crystal, system, method, remark, result
amorphous In-Ga-Zn-O (In:Ga:Zn = 3:1:1), "O atom (bonded to 2 In, 1 Ga and 1 Zn; to 2 In and 1 Ga without the defect; 3.36 Å from the defect) at an O vacancy (charge +2; the missing O was bonded to 3 In; nearest metals In at 2.4 Å, In at 2.5 Å, In at 3.0 Å, Zn at 3.1 Å and In at 3.2 Å)", DFT-r2SCAN, "not checked against measurements; a learned potential made the glass; without the cell's charged background, about 0.2 eV higher per unit of positive charge; with the core hole its sign may differ", "initial-state chemical shift of the O 1s binding energy from its mean in the defect-free film 0.11 eV; O 1s BE shift (initial state only, same atom, defective minus pristine) 0.13 eV"
amorphous In-Zn oxide (In:Zn = 1:5), "O atom (neighbours Zn at 1.89 Å (which has 3 O), Zn at 1.89 Å (4 O), Zn at 1.90 Å (4 O); 3.46 Å from the defect) at an O vacancy with one H 2.2 Å away (charge -1; as H on metal; the missing O was bonded to 4 Zn; the metals nearest to the vacant site are Zn at 1.6 Å, Zn at 1.6 Å, Zn at 1.9 Å, Zn at 2.3 Å and Zn at 3.4 Å)", DFT-r2SCAN, "not checked against measurements; a learned potential made the glass; it may ionize in a larger cell; metals trap two of the electrons, and in HSE06 such forms are almost never as stable as charge +1; without the cell's charged background, about 0.2 eV higher per unit of positive charge; with the core hole its sign may differ", "initial-state chemical shift of the O 1s binding energy from its mean in the defect-free film -0.65 eV; O 1s BE shift (initial state only, same atom, defective minus pristine) -0.86 eV"
amorphous Ga-Zn oxide (Ga:Zn = 5:1), "O atom (bonded to 2 Ga and 1 Zn; 2.90 Å from the defect) at an O vacancy (charge +2; the missing O was bonded to 3 Ga; nearest metals Ga at 1.9 Å, Ga at 2.6 Å, Ga at 2.8 Å, Ga at 3.0 Å and Ga at 3.0 Å)", DFT-r2SCAN, "not checked against measurements; a learned potential made the glass; includes a lasting rearrangement of the glass; without the cell's charged background, about 0.2 eV higher per unit of positive charge; with the core hole its sign may differ", "initial-state chemical shift of the O 1s binding energy from its mean in the defect-free film 0.02 eV; O 1s BE shift (initial state only, same atom, defective minus pristine) 0.31 eV"
"indium gallium oxide (amorphous, 1 In per 5 Ga)", "O atom (bonded to 3 Ga; to 1 In and 3 Ga without the defect; 2.79 Å from the defect) at an O vacancy holding two H (charge +2; as one H on metal and a hydroxyl; the missing O was bonded to 3 Ga; nearest metals Ga at 1.8 Å, Ga at 2.1 Å, Ga at 2.1 Å, Ga at 3.1 Å and Ga at 3.6 Å)", DFT-r2SCAN, "not checked against measurements; a learned potential made the glass; without the cell's charged background, about 0.2 eV higher per unit of positive charge; with the core hole its sign may differ", "initial-state chemical shift of the O 1s binding energy from its mean in the defect-free film 0.68 eV; O 1s BE shift (initial state only, same atom, defective minus pristine) 0.66 eV"
amorphous In-Ga-Zn-O (In:Ga:Zn = 2:3:1), "O atom (bonded to 1 In and 2 Ga; 3.12 Å from the defect) at interstitial H (charge +1; as a hydroxyl; nearest metals Ga at 2.4 Å, Ga at 2.7 Å, Ga at 2.7 Å, Ga at 3.4 Å and In at 3.5 Å)", DFT-r2SCAN, "not checked against measurements; a learned potential made the glass; without the cell's charged background, about 0.2 eV higher per unit of positive charge; with the core hole its sign may differ", "initial-state chemical shift of the O 1s binding energy from its mean in the defect-free film -0.62 eV; O 1s BE shift (initial state only, same atom, defective minus pristine) -0.01 eV"
"gallium zinc oxide (amorphous, 1 Ga per 1 Zn)", "O atom (of a hydroxyl; neighbours Ga at 1.88 Å (which has 5 O), Zn at 2.12 Å (4 O); H at 0.970 Å; 0.97 Å from the defect) at interstitial H (charge +1; as a hydroxyl; nearest metals Ga at 2.4 Å, Zn at 2.7 Å, Ga at 2.8 Å, Zn at 2.8 Å and Ga at 3.4 Å)", DFT-r2SCAN, "not checked against measurements; a learned potential made the glass; without the cell's charged background, about 0.2 eV higher per unit of positive charge; with the core hole its sign may differ", "initial-state chemical shift of the O 1s binding energy from its mean in the defect-free film 1.02 eV; O 1s BE shift (initial state only, same atom, defective minus pristine) 1.54 eV"
amorphous In-Ga-Zn-O (In:Ga:Zn = 4:1:1), "O atom (neighbours In at 2.09 Å (which has 6 O), In at 2.10 Å (5 O), In at 2.11 Å (6 O)), defect-free, quenched sample 5", DFT-r2SCAN, not checked against measurements; a learned potential made the glass, initial-state chemical shift of the O 1s binding energy from its mean in the defect-free film -0.35 eV
"indium zinc oxide (amorphous, 1 In per 2 Zn)", "O atom (bonded to 2 In and 2 Zn; 3.74 Å from the defect) at an O vacancy holding two H (charge +2; as one H on metal and a hydroxyl; the missing O was bonded to 1 In and 3 Zn; nearest metals Zn at 1.9 Å, Zn at 2.0 Å, In at 2.2 Å, Zn at 2.2 Å and Zn at 2.8 Å)", DFT-r2SCAN, "not checked against measurements; a learned potential made the glass; without the cell's charged background, about 0.2 eV higher per unit of positive charge; with the core hole its sign may differ", "initial-state chemical shift of the O 1s binding energy from its mean in the defect-free film 0.11 eV; O 1s BE shift (initial state only, same atom, defective minus pristine) 0.14 eV"
"indium gallium oxide (amorphous, 3 In per 1 Ga)", "O atom (bonded to 4 In; 2.52 Å from the defect) at an O vacancy with one H 2.3 Å away (charge -1; as H on metal; the missing O was bonded to 4 In; the metals nearest to the vacant site are Ga at 1.6 Å, In at 2.2 Å, In at 2.3 Å, In at 2.6 Å and In at 3.7 Å)", DFT-r2SCAN, "not checked against measurements; a learned potential made the glass; it may ionize in a larger cell; metals trap two of the electrons, and in HSE06 such forms are almost never as stable as charge +1; without the cell's charged background, about 0.2 eV higher per unit of positive charge; with the core hole its sign may differ", "initial-state chemical shift of the O 1s binding energy from its mean in the defect-free film 0.28 eV; O 1s BE shift (initial state only, same atom, defective minus pristine) 0.09 eV"
"indium gallium oxide (amorphous, 2 In per 1 Ga)", "O atom (bonded to 2 In and 1 Ga; 3.17 Å from the defect) at an O vacancy holding one H (charge -1; as H on metal; the missing O was bonded to 1 In and 2 Ga; nearest metals Ga at 1.7 Å, Ga at 1.9 Å, In at 1.9 Å, In at 3.2 Å and In at 3.3 Å)", DFT-r2SCAN, "not checked against measurements; a learned potential made the glass; it may ionize in a larger cell; metals trap two of the electrons, and in HSE06 such forms are almost never as stable as charge +1; without the cell's charged background, about 0.2 eV higher per unit of positive charge; with the core hole its sign may differ", "initial-state chemical shift of the O 1s binding energy from its mean in the defect-free film -0.14 eV; O 1s BE shift (initial state only, same atom, defective minus pristine) -0.34 eV"
amorphous In-Ga-Zn-O (In:Ga:Zn = 1:3:6), "O atom (bonded to 2 Ga and 1 Zn; 3.27 Å from the defect) at an O vacancy (charge +2; the missing O was bonded to 1 Ga and 3 Zn; nearest metals Zn at 2.2 Å, Ga at 2.3 Å, Zn at 2.5 Å, Zn at 2.6 Å and Ga at 3.1 Å)", DFT-r2SCAN, "not checked against measurements; a learned potential made the glass; includes a lasting rearrangement of the glass; without the cell's charged background, about 0.2 eV higher per unit of positive charge; with the core hole its sign may differ", "initial-state chemical shift of the O 1s binding energy from its mean in the defect-free film 0.16 eV; O 1s BE shift (initial state only, same atom, defective minus pristine) 0.30 eV"
amorphous In-Ga-Zn oxide (In:Ga:Zn = 5:1:6), "O atom (bonded to 1 In and 3 Zn; 2.97 Å from the defect) at interstitial H (charge -1; as H on metal; nearest metals Zn at 1.7 Å, Zn at 1.8 Å, Zn at 2.9 Å, Zn at 2.9 Å and In at 3.1 Å)", DFT-r2SCAN, "not checked against measurements; a learned potential made the glass; usually not the lowest form at this charge; without the cell's charged background, about 0.2 eV higher per unit of positive charge; with the core hole its sign may differ", "initial-state chemical shift of the O 1s binding energy from its mean in the defect-free film -0.14 eV; O 1s BE shift (initial state only, same atom, defective minus pristine) -0.06 eV"